Computed values

| compound | space group | functional | result |
|---|---|---|---|
| Pt2ZrTeSe5 | Cm, no. 8 | PBEsol | formation energy per atom -0.61 eV per atom |
| hexagonal MoSi2 | - | HSE06 | calculated band gap Eg 0.56 eV |